compound, symmetry, theory, result
InPu2Cl6, P-31m, r2SCAN+rVV10, electron effective mass mn* (density of states) 13 m_e; Nc at 300 K 1.2e+21 cm^-3; energy of the next same-spin conduction band above the lowest conduction band 0.03 eV; opposite-spin CB edge relative to the overall CB minimum 1.20 eV; mh* 40 m_e; hole DOS effective mass 12 m_e
CrMnRh4Ga2, P4/mmm, r2SCAN, C11 341 GPa; C12 99.4 GPa; C13 168 GPa; C33 278 GPa; C44 123 GPa; C66 61.1 GPa
SrMnRhO6, P312, r2SCAN, incompressibility 107 GPa
Y4SiTe3, P2/c, r2SCAN+rVV10, ΔEf -1.50 eV/atom
CaAuGa, Imm2, r2SCAN, hyperbolic bandwidth 0.00 eV; average interband contribution to Im(ε) in the 800–2500 nm range 25
SrNiRhP2, I-4m2, r2SCAN, L* 67; a* coordinate in CIELAB color space 8; CIE b* 5; CIELAB chroma C* 9
Pr2Ti2O7, P21, r2SCAN, average volume per atom 12.6 Å^3/atom
Fe2IrGa, P4/mmm, r2SCAN, hyperbolic bandwidth 0.00 eV; average interband contribution to Im(ε) in the 800–2500 nm range 37
Sr4GaP, Cmmm, r2SCAN, magnetic polarization J 0.015 T; spin polarization of the density of states at the Fermi level 48 %
Ba3As2O6, P-1, r2SCAN, effective mass of electrons 2.60 m_e
C7H6N4S3, P21, r2SCAN+rVV10, convex hull distance ΔE_hull 266 meV/atom; cohesive energy per atom 4.73 eV/atom; ρ 1.80 g/cm^3
BaRuF6, P-1, r2SCAN, ratio of bulk to shear moduli (K/G) 1.88; longitudinal speed of sound 3.75 km s⁻¹; shear-wave speed cs 2.09 km s⁻¹; average speed of sound 2.33 km s⁻¹; Debye temperature TD 286 K; minimum lattice thermal conductivity κ_min 0.75 W/(m·K)
Li3PuCl7, Cm, r2SCAN+rVV10, Li–Cl nearest-neighbor distance 2.41 Å; Pu–Cl nearest-neighbor distance 2.62 Å
FeRu3Ga2, P4/mmm, r2SCAN, "Drude plasma energy ħΩ_p 4.02 eV; RMS Fermi velocity 3.23 ×10⁵ m/s; electrical resistivity times electron MFP 12.1 ×10⁻¹⁶ Ω m²; ħω_p,min 3.27 eV; highest plasma frequency ωp in any direction 4.35 eV; product of resistivity and electron mean free path along the most favourable axis 10.7 ×10⁻¹⁶ Ω m²"
RbTi5Se8, C2/m, r2SCAN, Bader volume averaged over Rb sites 26.6 Å3; Bader volume averaged over Ti sites 10.4 Å3; Bader volume averaged over Se sites 29.1 Å3
SrCuO2(O2), P-1, r2SCAN, magnetic moment 0.00 μ_B/atom